Formula & Symmetry & Method & Remark & Result \\
\hline
monoclinic Ni3Sn3Sb & Cm, monoclinic & DFT-r2SCAN & doubtful: it includes the strain energy of another functional's geometry & heat of formation -0.2 eV per atom \\
trigonal VBGe2 & P3m1, trigonal & DFT-PBEsol & - & lowest ω_opt(Γ) (< 0 if imaginary) 145.8 cm^-1 \\